DFT results

## cuprite Cu2O, H_{O}
DD-RSH-CAM results
remark: this charge state isn't settled
distance from the H atom to its nearest neighbour, Cu (charge +1): 1.67 Å
displacement of the H atom from the lattice site (charge +1): 0.00 Å
distance from the H atom to its nearest neighbour, Cu (charge 0): 1.72 Å
displacement of the H atom from the lattice site (charge 0): 1.26 Å
distance from the H atom to its nearest neighbour, Cu (charge -1): 1.80 Å
displacement of the H atom from the lattice site (charge -1): 1.52 Å